{"compound": "YbCoO3", "space_group": "Pnma", "method": "DFT (r2SCAN)", "remark": "the magnetic order is undecided", "site magnetic moment (max.) [μB]": 0.91, "μ_0M_s [T]": 0.23}
{"compound": "tetragonal strontium nickel tungstate (100) surface", "method": "r2SCAN+U", "remark": "with the H2O split", "H2O adsorption energy (ΔE_ads) at a cationic metal or metalloid center [eV]": -2.09, "ΔΔE_ads(CO − H2O) at a metal/metalloid ion site [eV]": 1.78}
{"compound": "B2 VTc", "method": "DFT (r2SCAN)", "energy cost of the most favourable interchange of two atoms of different species [eV]": 1.26}
{"compound": "pyrite-type MgSe2", "space_group": "Pa-3, #205", "method": "a fit to the RPA's screening (on r2SCAN's bands)", "inverse screening radius [Å⁻¹]": 1.22}